Computed values

| Compound | Space group | System | Theory | Remark | Surface energy [J/m2] |
|---|---|---|---|---|---|
| Al₄Ni₃(0 0 1) surface | C2/m, No. 12 | 4.6 Å film | EAM (force field) | - | 1.42 |
| AuGaLi₂(1 1 0) surface | F-43m, No. 216 | 8.7 Å film | DFT (LDA) | doubtful: it includes the strain energy of another functional's geometry | 1.13 |
| WTiN2 | P-3m1 | (10-10) surface, 7.4 Å film | DFT-PBE | - | 2.08 |
| C₅Ta₄(0 0 1) surface | I4/m, No. 87 | 4.4 Å film | DFT-PBE | - | 1.49 |
| As₂CoFe(1 0 0) surface | Pmn2₁, No. 31 | 10.2 Å film | MACE-MPA-0 (machine-learned potential) | - | 1.32 |
| Pb₂STe(11-20) surface | P3m1, No. 156 | 8.6 Å film | DFT-PBEsol | - | 0.30 |
| AlAs₄In₂Sc(11-20) surface | P3m1, No. 156 | 10.6 Å film | PET-MAD-S 1.6 (machine-learned potential) | - | 0.62 |
| AuPdSn₈(0 1 0) surface | C222, No. 21 | 11.5 Å film | DFT-PBEsol | - | 0.46 |